Calculated properties

* orthorhombic VNb3 (space group Cmcm): MACE-MPA-0 (machine-learned potential) E_form 0.0 eV atom⁻¹